First-principles data

According to DFT-PBEsol, the bcc-Mo Σ19 (116)[1-10] symmetric tilt grain boundary containing Sc (1.63 solute atoms per nm²) (remark: the same calculation in r2SCAN missed its lab check) has a lowest segregation energy E_seg,min with respect to the most stable solute site in bulk Mo (negative if bound) of -1.25 eV. According to DFT-PBEsol, Cl diffusion along the coincidence interface of Mo(110) with N-terminated wurtzite AlN(000-1) (matched at 6:5 surface cells, rotated by 19.5°, AlN strained by 1.4% and -0.6%) (remark: the same calculation in r2SCAN missed its lab check; an idealized interface) has a segregation energy, E_seg, with respect to the most stable bulk site in Mo (negative for attraction) of -2.47 eV.